We ran r2SCAN meta-GGA on PtAl2 (space group Fm-3m) (fluorite-type structure, in uniaxial strain normal to (110), lateral lattice held) and found that its longitudinal modulus (at small strain) is 205 GPa.